DFT results

| Crystal | System | Theory | Calculated direct gap E$_g$,dir [eV] | measured |
|---|---|---|---|---|
| rock-salt lithium chloride | +1.5% biaxial strain in the (110) plane | r²SCAN | 7.233 | unstrained LiCl (Fm-3m): band gap = 9.5 eV (approximate, exciton absorption not clearly separated, optical absorption) |